Simulation summary

crystal & method & interfacial energy σ [J/m^2] \\
\hline
VSb2 on GaN(10-10) & r²SCAN & 1.18 \\
AlGaN2(000-1) covered by ScGa & r²SCAN & 0.04 \\